compound  symmetry  experimental value  theory  remark  enthalpy of formation [eV atom⁻¹]
LiCuSc2Se4  I-42m  -  SevenNet-0 (machine-learned potential)  -  -1.21
AlLuN4Sc2  R3m  -  LAK  doubtful: it includes the strain energy of another functional's geometry  -1.77
Ga3In2P3Se3  Pmm2  -  HSE06  doubtful: it includes the strain energy of another functional's geometry  -0.54
Ge2IrLaSi  I4mm  -  MACE-MPA-0 (machine-learned potential)  -  -0.75
SrZn5  P6/mmm  -  vdW-DF2  -  -0.25
calcium titanate-type magnesium aluminate  -  MgAl2O4 (spinel, Fd-3m): formation enthalpy -552.6 kcal/mol (298.15 K, equilibrium)  optB88-vdW  doubtful: it includes the strain energy of another functional's geometry  -3.26
BiHgNa2  Cmcm  -  HSE06  -  -0.29
Zr2Cd3  P4/nmm  -  LDA  doubtful: it includes the strain energy of another functional's geometry  -0.14
Ir2LaTi2  I4/mmm  -  MS2  -  -0.71
NbSnTi2  Ama2  -  r²SCAN+SOC  -  -0.30
CaCu2GeS4  I222  -  r2SCAN  -  -0.89
BaSr3Pd  I4mm  -  r²SCAN+D3(BJ)-ATM  -  -0.28
NbTa2  I4/mmm  -  PET-OMAD-S (machine-learned potential)  -  0.00
ordered Cd0.75Zn0.25O  R3m  -  MACE-MPA-0 (machine-learned potential)  -  -1.21
HfTa2CN2  I4mm  -  r2SCAN  -  -1.22
TaTi2N3  P63mc  -  MACE-MPA-0 (machine-learned potential)  -  -1.26
LiCuGa2S4  I-42m  -  LDA  -  -0.89
Br5CsMgRb2  Immm  -  LDA  -  -2.00
Al2O6PbSn  Amm2  -  PBEsol  -  -2.10
Br7Ca2ISr2  Cm  -  r2SCAN  doubtful: it includes the strain energy of another functional's geometry  -2.41
LiO2Rh  Fd-3m  -  TPSS  doubtful: it includes the strain energy of another functional's geometry  -1.26
LiNaS4Ta2  P-3m1  -  optB88-vdW  -  -1.55
Au2BaCaMg  I-4m2  -  r2SCAN  -  -0.65
Cl6GaLuRb2  R-3  -  LDA  doubtful: it includes the strain energy of another functional's geometry  -2.00
Hf2ZnAl3  R-3m  -  PET-MAD-S 1.6 (machine-learned potential)  -  -0.49
AgCuMgSiSe4  I-4  -  r2SCAN  -  -0.62
MgNV3  Pm-3m  -  SevenNet-0 (machine-learned potential)  -  -0.52
CaH6IrLi  F-43m  -  MACE-MPA-0 (machine-learned potential)  -  -0.62
Al3InLa3Mg2Y3  Imm2  -  PBEsol  -  -0.33
Co2RhSiY2  C2/m  -  vdW-DF-cx  doubtful: it includes the strain energy of another functional's geometry  -0.64
As2B3InSb2  R3m  -  PET-OMAD-S (machine-learned potential)  -  0.29
Al5P2AsSb2  I-4m2  -  AM05+SOC  doubtful: it includes the strain energy of another functional's geometry  -0.27